Calculated properties

the reaction SiCl3OCH(CH3)2* → SiCl2OCH(CH3)2* + Cl* on Si-terminated C49-TiSi2(021) (axes a < c < b) by harmonic transition-state theory on RPBE//rev-vdW-DF2 (remark: the saddle is mainly another motion than the bond's breaking; the reactant is unbound in this method, so this means little) → decadic logarithm of the forward rate coefficient in s⁻¹ at 200 °C 0.2, decadic logarithm of the forward rate coefficient in s⁻¹ at 300 °C 2.2, decadic logarithm of the forward rate coefficient in s⁻¹ at 400 °C 3.7
the gas-phase dissociation LaCl3(AsH3) → LaCl3 + AsH3 by PBE0-D3(BJ)//ωB97X-D3(BJ) (remark: not checked against measurements) → bond strength (BDE, 0 K) 0.59 eV
zinc-blende CdS, Mo$_\text{i}$ by DFT-HSE06 (remark: a lower state may be missing; a charge may not be stable; a further charge may be stable; this method missed its lab check) → maximum stable charge state 4 e
gaseous FeH2(CO), name: carbonyldihydridoiron by B2GP-PLYP-D3(BJ)//ωB97X-D3(BJ) (remark: not checked against measurements; a ground state's spin is unsure; spin-contaminated) → EA_ad 1.37 eV